Calculated properties

NiBi2 (C2/m), (001) surface, 21.8 Å film / DFT-PBEsol (remark: doubtful: it includes the strain energy of another functional's geometry) / surface energy: 0.4 J/m2
CsCl-type RuTi(110) surface, d_slab = 6.5 Å / PET-OMat-S (machine-learned potential) / surface energy: 2.5 J/m2
TaNbN (P3m1), (11-20) surface, 4.6 Å film / rev-vdW-DF2 (remark: doubtful: it includes the strain energy of another functional's geometry) / surface energy: 3.0 J/m2
tetragonal TiSrO3(100) surface, d_slab = 5.5 Å / DFT-PBEsol / surface energy: 1.0 J/m2
InSc2N3(010) surface (Immm), d_slab = 6.9 Å / DFT-r2SCAN / surface energy: 1.2 J/m2
Fe2CoCu (Pmmm), (110) surface, 6.2 Å film / SevenNet-l3i5 (machine-learned potential) / surface energy: 2.2 J/m2
SnCd2O4(010) surface (Pbam), d_slab = 5.0 Å / DFT-PBEsol / surface energy: 0.9 J/m2
WBaO4(110) surface (I41/amd), d_slab = 8.5 Å / DFT-PBEsol / surface energy: 0.4 J/m2
NbVN2 (P-6m2), (11-20) surface, 8.6 Å film / PET-OMat-S (machine-learned potential) / surface energy: 2.1 J/m2
Mo2Nb(10-10) surface (P-3m1), d_slab = 15.5 Å / MACE-MPA-0 (machine-learned potential) / surface energy: 3.0 J/m2
Cr5W2(110) surface (C2/m), d_slab = 4.0 Å / DFT-PBEsol (remark: doubtful) / surface energy: 3.4 J/m2
CaF2(111) surface (Fm-3m), d_slab = 6.3 Å / SevenNet-l3i5 (machine-learned potential) / surface energy: 0.4 J/m2 [lab value: surface energy 0.45 J/m² (single crystal, (111) face, low temperature, cleavage)]
PbCdSeTe (R3m), (11-20) surface, 6.4 Å film / DFT-r2SCAN / surface energy: 0.2 J/m2
In8CuAu(010) surface (C222), d_slab = 17.9 Å / DFT-PBE / surface energy: 0.4 J/m2
NbTa2N3(010) surface (Imm2), d_slab = 13.5 Å / MACE-MPA-0 (machine-learned potential) / surface energy: 2.2 J/m2
MnCoPd2 (Pmmm), (110) surface, 6.7 Å film / DFT-r2SCAN (remark: doubtful: it includes the strain energy of another functional's geometry) / surface energy: 1.5 J/m2
Pd4Se(001) surface (P-421c), d_slab = 11.3 Å / DFT-PBEsol / surface energy: 1.4 J/m2
WTaN2(100) surface (Imm2), d_slab = 4.4 Å / DFT-PBE / surface energy: 2.6 J/m2
Fe(001) surface (Fm-3m), d_slab = 3.4 Å / r2SCAN+rVV10 (remark: doubtful: it includes the strain energy of another functional's geometry) / surface energy: 3.8 J/m2 [lab value: Fe (bcc, Im-3m): mean surface energy 2.1 J/m²]
Nb2CN(010) surface (Pmmn), d_slab = 8.8 Å / DFT-PBE (remark: doubtful: it includes the strain energy of another functional's geometry) / surface energy: 1.2 J/m2
Mg3O2Se(11-20) surface (P-3m1), d_slab = 5.0 Å / SevenNet-l3i5 (machine-learned potential) / surface energy: 0.7 J/m2
Sn2Li5(0001) surface (R-3m), d_slab = 13.2 Å / PBE+SOC (remark: doubtful: it includes the strain energy of another functional's geometry) / surface energy: 0.7 J/m2
tetragonal WSi2(001) surface, d_slab = 3.9 Å / DFT-PBEsol / surface energy: 2.7 J/m2
Mo2W2Ta(100) surface (C2/m), d_slab = 19.4 Å / PET-OMat-S (machine-learned potential) / surface energy: 3.4 J/m2
A-type Lu2O3(0001) surface, d_slab = 11.4 Å / vdW-DF-C09 / surface energy: 1.2 J/m2
hcp Zn (P63/mmc), (10-10) surface, 6.8 Å film / DFT-PBE / surface energy: 0.6 J/m2 [lab value: Zn (P63/mmc): mean surface energy 0.83 J/m² (solid at melting point)]
B19 IrMo(110) surface (Pmma), d_slab = 7.1 Å / DFT-PBE / surface energy: 3.1 J/m2
LiBeAs (P4/nmm), (001) surface, 12.1 Å film / DFT (LDA) / surface energy: 0.4 J/m2
Si5C3Ge2 (C2), (100) surface, 3.8 Å film / DFT (LDA) (remark: doubtful: it includes the strain energy of another functional's geometry) / surface energy: 1.8 J/m2
NbTiGe4(010) surface (Amm2), d_slab = 5.6 Å / DFT-r2SCAN (remark: doubtful: it includes the strain energy of another functional's geometry) / surface energy: 1.6 J/m2
Ta (Im-3m), (110) surface, 9.3 Å film / DFT-PBE (remark: doubtful: it includes the strain energy of another functional's geometry) / surface energy: 2.3 J/m2 [lab value: Ta (Im-3m): mean surface energy 2.5 J/m² (solid at melting point)]
MoHfN2(11-20) surface (P-6m2), d_slab = 5.4 Å / PET-OMAD-S (machine-learned potential) / surface energy: 1.3 J/m2